HSEsol run on GaN (space group P42/mnm) finished: calculated band gap = 3.11 eV; vs lab value: GaN (P63mc): band gap = 3.36 eV (bulk)
hybrid DFT (HSE06) run on Mg3TaS4 (space group Cmmm) finished: calculated band gap = 0.00 eV
HLE17 run on C5H5NSe3 (space group P-1), on the lattice of C5H5NTe3 finished: calculated band gap = 1.11 eV
hybrid DFT (HSE06) run on Be2Cd3Se4Te (space group Imm2) finished: calculated band gap = 1.50 eV
hybrid DFT (HSE06) run on γ′-Ni3Al (space group Pm-3m), -2% biaxial strain in the (001) plane finished: calculated band gap = 0.00 eV; vs lab value: unstrained Ni3Al (Cu3Au type, Pm-3m): band gap = 0 eV (a metal, no gap)
DFT (r2SCAN) run on TiMoN (space group I41md), -1% uniaxial strain along [110] finished: calculated band gap = 0.00 eV
hybrid DFT (HSE06) run on TiRuNi3Al3 (space group Amm2), -0.8% uniaxial strain along [100] finished: calculated band gap = 0.00 eV
evGW0@r2SCAN run on C5H10N2O5 (space group C2/c), at 1.5 GPa finished: calculated band gap = 8.50 eV